Computed values

Q: What does r2SCAN+rVV10 give for gamma-MoNi3?
A: The bulk modulus is 263 GPa.

Q: What does r2SCAN, against HSE06's band edges give for interstitial Cl in SiP2O7 (P63/m)?
A: The defect's donor level, below the conduction-band bottom is 6.60 eV, the defect's acceptor level, above the valence-band top is 3.62 eV and the defect's deepest level, from the nearer band edge is 3.62 eV.